Computed values

When gaseous GeH2FCl⁻ (doublet, anion of: chlorofluorogermane) is calculated with ωB97X-D3(BJ), the unpaired spin population on fluorine from Hirshfeld analysis is 0.10 and the unpaired spin population on chlorine from Hirshfeld analysis is 0.17.